First-principles data

Crystal & Symmetry & System & Method & Remark & Result \\
\hline
Mo1 S3 Se1 W1 & P3m1, trigonal & -4.5% biaxial strain in the (0001) plane & GFN1-xTB (tight binding) & doubtful: it relaxed to a cell whose proportions differ from the given one's by over 8% & energy relative to the unstrained structure 49.85 meV atom⁻¹; mean in-plane normal stress in the tension-positive convention -10.89 GPa \\
Al1 Hf2 O8 V1 & I-4, tetragonal & +3.6% biaxial strain in the (001) plane & PET-OMat-S (machine-learned potential) & - & energy relative to the unstrained structure 34.50 meV atom⁻¹; mean in-plane normal stress in the tension-positive convention 13.61 GPa \\
Ag9 Bi1 In1 Sn1 & P3m1, trigonal & -1% biaxial strain in the (0001) plane & PET-MAD-S 1.6 (machine-learned potential) & - & energy relative to the unstrained structure 1.112 meV atom⁻¹; mean in-plane normal stress in the tension-positive convention -0.943 GPa \\
Nb1 S2 Se2 W1 & - & two-dimensional crystal, -0.75% biaxial strain in its plane & SevenNet-0 (machine-learned potential) & - & energy relative to the unstrained structure 1.310 meV atom⁻¹; mean normal membrane stress (tension positive) -0.888 N/m \\